Computed values

Within r2SCAN+rVV10, the LuNiAl$_2$(110) surface (#63) (11.1 Å thick film) is found to have a vacuum work function of 4.6 eV.
A slab cut parallel to the (001) plane of Ag$_2$In (~12 Å thick ({0001} of the parent hexagonal lattice), outermost In replaced by Au) was studied in DFT (PBEsol), where its vacuum work function equals 4.8 eV.
Within optPBE-vdW, the Ti$_2$GeSi$_3$(110) surface (#25) (6.7 Å thick film) is found to have a vacuum work function of 4.1 eV.
the TaPt$_2$Ni(100) surface (#59) (6.6 Å thick film) was studied in r2SCAN meta-GGA, where its vacuum work function equals 5.0 eV.
Within optB88-vdW, the (100) surface of Y2SiS (I41/amd) (11.2 Å film) is found to have a vacuum work function of 4.0 eV.
Within r2SCAN meta-GGA, the YbCuAs$_2$(100) surface (#129) (3.9 Å thick film) is found to have a vacuum work function of 4.6 eV.
Within DFT (PBEsol), the Pd$_6$NiIn$_5$(001) surface (#71) (6.5 Å thick film) is found to have a vacuum work function of 4.4 eV.
The (11-20) surface of Zr2Nb2CN3 (R3m) (7.9 Å film) was studied in HSE06 hybrid DFT, where its vacuum work function equals 3.0 eV.
the AgCuTeO(100) surface (#129) (11.3 Å thick film) was studied in OFR2, where its vacuum work function equals 4.9 eV.
the TaNb$_5$Mo$_6$(001) surface (#71) (20.3 Å thick film) was studied in HSE06 hybrid DFT, where its vacuum work function equals 4.6 eV.
the Hf$_2$Ti$_4$In$_3$(100) surface (#12) (13.8 Å thick film) was studied in HSE06 hybrid DFT, where its vacuum work function equals 3.9 eV.
Within SOGGA, the NiTaO$_4$(100) surface (#109) (9.8 Å thick film) is found to have a vacuum work function of 6.7 eV.
The (001) surface of CaMg4Au2 (P42/mnm) (8.9 Å film) was studied in vdW-DF-cx, where its vacuum work function equals 3.1 eV.
Within r2SCAN meta-GGA, the YScSb$_2$(001) surface (#59) (8.4 Å thick film) is found to have a vacuum work function of 3.9 eV.
Within vdW-DF-cx, the NbWPd$_2$Si$_2$(010) surface (#11) (7.4 Å thick film) is found to have a vacuum work function of 4.4 eV.
Within r2SCAN meta-GGA, an arsenic atom occupying a tellurium lattice site ($\mathrm{As_{Te}}$) (site 3 of 3) in a sheet of Sb$_4$STe$_5$ (1 of 10 replaced) is found to have a vacuum work function of 5.0 eV.